First-principles data

When orthorhombic Pd$_{3}$CoFe$_{4}$B$_{4}$ [Amm2, No. 38] is calculated with r²SCAN, the crystallographic density D$_{x}$ is 8.694 g cm⁻³, the average nearest-neighbour interatomic distance is 2.125 Å, the unit cell dimension a is 7.475 Å, the b is 4.431 Å, the c-axis length is 7.436 Å and the average Pd-site bond length (15 nearest neighbors) is 2.610 Å.

We ran r²SCAN on NbMnNi2 [I4/mmm] and found that its crystallographic density D$_{x}$ is 8.642 g cm⁻³, its average nearest-neighbour interatomic distance is 2.604 Å, its unit cell dimension a is 3.683 Å, its c-axis length is 7.514 Å and its average Nb-site bond length (12 nearest neighbors) is 2.622 Å.

When tetragonal AlRbS$_{2}$ [P4$_{2}$/m, No. 84] is calculated with HSE06, the crystallographic density D$_{x}$ is 1.872 g cm⁻³, the average nearest-neighbour interatomic distance is 2.532 Å, the unit cell dimension a is 7.405 Å, the c-axis length is 5.713 Å and the shortest Al–X distance (X any atom) is 2.252 Å.

We ran r²SCAN on tetragonal PdTi [P4/mmm, No. 123] and found that its crystallographic density D$_{x}$ is 8.182 g cm⁻³, its average nearest-neighbour interatomic distance is 2.748 Å and its average Pd-site bond length (8 nearest neighbors) is 2.748 Å.

We ran r²SCAN on SrB2PbSe6 [R-3] and found that its crystallographic density D$_{x}$ is 4.670 g cm⁻³, its average nearest-neighbour interatomic distance is 2.147 Å, its unit cell dimension a is 6.582 Å, its c-axis length is 22.46 Å and its average distance from the Se site to its first coordination shell is 1.935 Å.

We ran r²SCAN on trigonal AlNiCo$_{7}$Ta$_{3}$ [P3m1, No. 156] and found that its crystallographic density D$_{x}$ is 11.41 g cm⁻³, its average nearest-neighbour interatomic distance is 2.472 Å, its unit cell dimension a is 4.698 Å, its c-axis length is 7.928 Å and its average Ni-site bond length (6 nearest neighbors) is 2.400 Å.

We ran PBEsol on rock-salt RbF (-1% [001] uniaxial strain) and found that its crystallographic density D$_{x}$ is 3.956 g cm⁻³, its average nearest-neighbour interatomic distance is 2.776 Å, its min. Rb–1NN distance is 2.776 Å, its d$_{max}$ from Rb to its first coordination shell is 2.810 Å and its average lateral strain is 0.191 %. When unstrained RbF (rock salt, Fm-3m) is measured, the density is 3.843 g/cm³ (300 K, X-ray density).

When tetragonal PbVHf$_{2}$ [P4/mmm, No. 123] is calculated with r²SCAN, the crystallographic density D$_{x}$ is 12.70 g cm⁻³, the average nearest-neighbour interatomic distance is 2.933 Å, the unit cell dimension a is 3.522 Å, the c-axis length is 6.480 Å and the average Pb-site bond length (14 nearest neighbors) is 3.216 Å.

When rhombohedral Mo$_{2}$PbIn$_{2}$O$_{8}$ [R$\bar{3}$m, No. 166] is calculated with r²SCAN, the crystallographic density D$_{x}$ is 5.595 g cm⁻³, the average nearest-neighbour interatomic distance is 1.964 Å, the unit cell dimension a is 6.073 Å, the c-axis length is 21.09 Å and the average In-site bond length (4 nearest neighbors) is 2.736 Å.

When trigonal Ag$_{3}$Pt$_{6}$Ir [P3m1, No. 156] is calculated with r²SCAN, the crystallographic density D$_{x}$ is 17.87 g cm⁻³, the average nearest-neighbour interatomic distance is 2.759 Å, the unit cell dimension a is 2.763 Å, the c-axis length is 23.70 Å and the average Ir-site bond length (12 nearest neighbors) is 2.758 Å.

When rhombohedral Sn$_{3}$AsO$_{4}$F$_{3}$ [R3, No. 146] is calculated with PBEsol, the crystallographic density D$_{x}$ is 4.683 g cm⁻³, the average nearest-neighbour interatomic distance is 1.926 Å, the unit cell dimension a is 12.01 Å, the c-axis length is 4.701 Å and the average Sn-site bond length (3 nearest neighbors) is 2.172 Å.

When orthorhombic PdZn$_{2}$PtLa$_{4}$ [Pmm2, No. 25] is calculated with r²SCAN, the crystallographic density D$_{x}$ is 7.728 g cm⁻³, the average nearest-neighbour interatomic distance is 2.958 Å, the unit cell dimension a is 4.036 Å, the b is 4.596 Å, the c-axis length is 11.45 Å and the average Zn-site bond length (9 nearest neighbors) is 3.085 Å.

We ran PBEsol on hexagonal GaFeLa$_{3}$S$_{7}$ [P6$_{3}$, No. 173] (opposite spins on successive (0001) layers) and found that its crystallographic density D$_{x}$ is 4.925 g cm⁻³ and its average nearest-neighbour interatomic distance is 2.472 Å.

When tetragonal YLaBa$_{8}$C$_{10}$ [P4, No. 75] is calculated with r²SCAN, the crystallographic density D$_{x}$ is 5.104 g cm⁻³, the average nearest-neighbour interatomic distance is 2.551 Å, the unit cell dimension a is 8.842 Å, the c-axis length is 6.021 Å and the average distance from the C site to its first coordination shell is 2.814 Å.

When NaCaIrH6 [P4/nmm] is calculated with HSE06, the crystallographic density D$_{x}$ is 4.530 g cm⁻³, the average nearest-neighbour interatomic distance is 1.865 Å, the unit cell dimension a is 5.144 Å and the c-axis length is 7.241 Å.

We ran r²SCAN on tetragonal Cd$_{4}$Sb$_{2}$S [I4/mmm, No. 139] and found that its crystallographic density D$_{x}$ is 6.190 g cm⁻³, its average nearest-neighbour interatomic distance is 2.624 Å, its unit cell dimension a is 5.264 Å, its c-axis length is 14.04 Å and its average Cd-site bond length (2 nearest neighbors) is 2.633 Å.